Computed values

Formula & Case & Method & Remark & Result \\
\hline
SiOCH, modeled as methylated amorphous SiO2 with 2.8 Si-CH3 and 1.4 OH per nm² & reaction AcOH → OAc* + H* (by O-H scission, opening one of the surface's Si-O bonds; AcOH = acetic acid), 1.45 nm² surface unit cell & r2SCAN+rVV10 & this method missed its lab check on barriers; a lower, reacted state exists; one patch of a glass that a learned potential made; the slab may have a lower form & activation barrier (from the adsorbed state) 1.55 eV \\
(2×1)-reconstructed Si(100) carrying one F on every dimer atom & etch step (*Ge)(*Si)SiF2 + HF(g) → (*Si)SiF3 + *GeH (HF breaking the Si-Ge back bond; once the site has reacted with 1 F2; Ge in place of one of the site's Si neighbours), surface unit cell of 1.18 nm² & rev-vdW-DF2//r2SCAN+rVV10 & r2SCAN+rVV10 missed its lab check on barriers & activation barrier (from the adsorbed state) 1.30 eV; transition-state energy (relative to the separated reactants) 1.02 eV; reverse barrier 1.99 eV; overall barrier (largest rise from any state to a later one) 1.30 eV \\